Computed values

Formula	Symmetry	Theory	Result
CrFe₂O₄	P4₁, no. 76	r2SCAN+U	shortest Fe–O bond length 1.88 Å; shortest Cr–O bond length 1.97 Å
WPtCsO₆	Imma, no. 74	r²SCAN	shortest W–O bond length 1.89 Å; shortest Pt–O bond length 1.94 Å; shortest Cs–O bond length 3.13 Å
CsLiPtBr6	P312	r2SCAN+rVV10	shortest Pt–Br bond length 2.48 Å; shortest Li–Br bond length 2.67 Å; shortest Cs–Br bond length 3.55 Å
C₁₃H₁₁Br₂NO₃S₂	P1̄, no. 2	r2SCAN+rVV10	shortest H–O bond length 1.00 Å; shortest H–N bond length 1.04 Å; shortest C–H bond length 1.08 Å; shortest C–O bond length 1.23 Å; minimum C–C interatomic distance 1.36 Å; shortest C–N bond length 1.36 Å
Tl2BeSnS4	I-4	r2SCAN+rVV10	shortest Be–S bond length 2.12 Å; shortest Sn–S bond length 2.41 Å; shortest Tl–S bond length 3.12 Å
CrFeRh2	Pmmm	r²SCAN	shortest Fe–Rh bond length 2.61 Å; shortest Cr–Rh bond length 2.64 Å
Rb3Na3MgBr8	R-3m	r2SCAN+rVV10	shortest Mg–Br bond length 2.73 Å; shortest Na–Br bond length 2.96 Å; shortest Rb–Br bond length 3.35 Å
In₃ScNa₄S₈	R3̄m, no. 166	r²SCAN	shortest Sc–S bond length 2.62 Å; shortest In–S bond length 2.63 Å; shortest Na–S bond length 2.87 Å
RhLaCa₂Ba	P4/mmm, no. 123	r²SCAN	shortest La–Rh bond length 2.72 Å; shortest Ca–Rh bond length 2.95 Å; shortest Ba–Ca bond length 4.02 Å
Ra2MgPuO6	Fm-3m	r2SCAN+U	shortest Pu–O bond length 2.08 Å; shortest Mg–O bond length 2.16 Å; shortest Ra–O bond length 2.99 Å
PtNi₃	Cmcm, no. 63	r²SCAN	shortest Ni–Pt bond length 2.50 Å; minimum Ni–Ni interatomic distance 2.51 Å
BaAu2InGe	P4/nmm	r²SCAN	shortest Au–Ge bond length 2.60 Å; shortest Au–In bond length 2.84 Å; shortest Ba–Au bond length 3.49 Å